Task: estimate the PBEsol on r2SCAN geometries result for interstitial Ga in NbN (P-6m2) (remark: not checked against measurements).
Answer: heat of solution of Ga from bulk gallium 9.54 eV

Task: estimate the optB86b-vdW on r2SCAN geometries result for Sc on Zr's site in Zr (P63/mmc) (remark: not checked against measurements).
Answer: heat of solution of Sc from bulk scandium -0.15 eV

Q: What does DFT-r2SCAN give for interstitial Sn in amorphous SiOCN containing 11% H (charge 0, mean over cells' lowest sites) (remark: not checked against measurements; the glass is a bond-switching model)?
A: The heat of solution relative to bulk Sn is 1.24 eV and the solution energy relative to a free Sn atom is -1.89 eV.

Task: estimate the DFT-r2SCAN result for a Cd substitutional in W (wolfram) (Im-3m, cubic) (remark: not checked against measurements).
Answer: heat of solution of Cd from bulk cadmium 2.38 eV

Task: estimate the HSE06 on r2SCAN geometries result for interstitial Hf in a-SiN:H with 20 at.% H (charge +3, Fermi level at mid-gap, mean over cells' lowest sites) (remark: not checked against measurements; the glass is a bond-switching model; the guest binds to a flaw of the glass in some cells).
Answer: solution energy relative to a free Hf atom -3.69 eV

Q: What does PBEsol on r2SCAN geometries give for a Sb interstitial in TiSi2 (titanium disilicide) (Cmcm, orthorhombic) (remark: not checked against measurements; it pushes an atom of Si off its site)?
A: The heat of solution of Sb from bulk antimony is 6.15 eV.

Task: estimate the optB86b-vdW on r2SCAN geometries result for a Pd dopant on a C site in WC (tungsten monocarbide) (P-6m2, hexagonal) (remark: not checked against measurements).
Answer: heat of solution of palladium (references: bulk Pd, diamond-phase carbon) 7.82 eV

Task: estimate the optB86b-vdW on r2SCAN geometries result for an Al dopant on a N site in TaN (tantalum(III) nitride) (P-62m, hexagonal) (rich limits set by the pure elements or spontaneous vacancies, ignoring other compounds) (remark: not checked against measurements; may not be converged with the cell's size).
Answer: solution energy of Al under Ta-rich conditions, relative to bulk Al 6.15 eV and solution energy of Al under N-rich conditions, relative to bulk Al 8.83 eV

Task: estimate the optB86b-vdW on r2SCAN geometries result for a Ti dopant on a vanadium site in VN (vanadium(III) nitride) (P-6m2, hexagonal) (rich limits set by the pure elements or spontaneous vacancies, ignoring other compounds) (remark: not checked against measurements).
Answer: solution energy of Ti under V-rich conditions, relative to bulk Ti -0.27 eV and solution energy of Ti under N-rich conditions, relative to bulk Ti -3.01 eV

Task: estimate the PBEsol on r2SCAN geometries result for an Au dopant on an Al site in PtAl2 (platinum dialuminide) (Fm-3m, cubic) (remark: not checked against measurements).
Answer: defect formation energy of dissolved Au, chemical potentials fixed by bulk Au and bulk Al 1.30 eV

Task: estimate the r2SCAN+rVV10 on rescaled r2SCAN geometries result for F bound to the N vacancy in Nb4N3 (I4/mmm, tetragonal) (the lowest of the inequivalent N sites, F next to 6 Nb, including the vacancy's formation, F taken from F2 gas, removed N referred to the pure element) (remark: not checked against measurements).
Answer: dissolution energy neglecting zero-point vibrations 0.46 eV and zero-point-corrected dissolution energy (zero-point term from r²SCAN) 0.48 eV

Q: What does DFT-r2SCAN give for a F interstitial in MoSi2 (moly disilicide) (I4/mmm, tetragonal) (most stable site, F next to 1 Si and 1 Mo, F taken from HF with release of H2) (remark: not checked against measurements)?
A: The dissolution energy neglecting zero-point vibrations is 5.16 eV and the E_sol (with ZPE) is 5.12 eV.

Q: What does DD-PBE0 on r2SCAN geometries give for interstitial Co in amorphous SrTiO3 (charge +2, Fermi level at mid-gap, mean over cells' lowest sites) (remark: not checked against measurements; a learned potential made the glass)?
A: The solution energy relative to a free Co atom is -4.47 eV.

Task: estimate the PBEsol on r2SCAN geometries result for a Rh dopant on a Ti site in TiN (titanium(III) nitride) (Fm-3m, cubic) (rich limits set by the pure elements or spontaneous vacancies, ignoring other compounds) (remark: not checked against measurements).
Answer: solution energy of Rh under Ti-rich conditions, relative to bulk Rh 4.99 eV and solution energy of Rh under N-rich conditions, relative to bulk Rh 2.45 eV

Q: What does RPBE on r2SCAN geometries give for interstitial Sn in TaB2 (P6/mmm) (remark: not checked against measurements; it pushes an atom of B off its site)?
A: The heat of solution of Sn from bulk tin is 12.96 eV.

Q: What does PBEsol on r2SCAN geometries give for Y on Mo's site in Mo3Al (Pm-3n) (rich limits set by the pure elements or spontaneous vacancies, ignoring other compounds) (remark: not checked against measurements)?
A: The solution energy of Y under Mo-rich conditions, relative to bulk Y is 1.98 eV and the solution energy of Y under Al-rich conditions, relative to bulk Y is 1.66 eV.